[r2SCAN] GaAl3P4 (P-43m, #215): electron-phonon contribution to the band gap temperature coefficient at 300 K (fixed lattice) = -0.33 meV/K, band gap ZPR at fixed lattice parameters = -93 meV, phonon-induced band gap shift at 300 K (fixed lattice, including zero-point motion) = -153 meV
[r2SCAN] SrZnB2O5 (C2, #5): phonon contribution to the Helmholtz free energy (T = 50 K) = 95 meV per atom, phonon contribution to the Helmholtz free energy (T = 100 K) = 94 meV per atom, phonon contribution to the Helmholtz free energy (T = 200 K) = 84 meV per atom, phonon contribution to the Helmholtz free energy (T = 298 K) = 68 meV per atom, phonon contribution to the Helmholtz free energy (T = 600 K) = -11 meV per atom, phonon contribution to the Helmholtz free energy (T = 1000 K) = -166 meV per atom
[r2SCAN] Ba4Cu2Sc2O9 (Fmmm): enthalpy of formation = -2.70 eV per atom
[r2SCAN] glaserite-type Cs3NaMo2O8: 298 K rms displacement ⟨u_c²⟩^(1/2) of cesium atoms = 0.134 Å, rms displacement of Cs perpendicular to c at 298 K = 0.162 Å, 298 K rms displacement ⟨u_c²⟩^(1/2) of sodium atoms = 0.170 Å, rms displacement of Na perpendicular to c at 298 K = 0.153 Å, 298 K rms displacement ⟨u_c²⟩^(1/2) of molybdenum atoms = 0.117 Å, rms displacement of Mo perpendicular to c at 298 K = 0.132 Å